DFT results

| compound | system | method | remark | result |
|---|---|---|---|---|
| AlN(0001), with NH2 on three in four of the top Al atoms and NH3 on the rest | reaction N-H* + Mo(NMe2)4 → N-Mo(NMe2)3* + HNMe2 (Mo(NMe2)4 = tetrakis(dimethylamido)molybdenum), 1.00 nm² cell | r2SCAN+rVV10 | a structure isn't fully relaxed; the polar slab has an unscreened field | Mo-N distance of the bond formed in the reaction, in the product geometry 2.27 angstrom |
| β-Si3N4(0001) with 6.0 NH2 and 6.0 NH per nm² | reaction N-MoF5* + N2H4 → N-MoF4(NHNH2)* + HF (co-reactant's ligand exchange; following N-H* + MoF6 → N-MoF5* + HF; the grafted Mo is bonded to one N of the surface; one surface proton has also moved), 1.50 nm² cell | r2SCAN+rVV10 | - | Mo–N distance for the bond formed in the reaction, in the product 1.96 angstrom |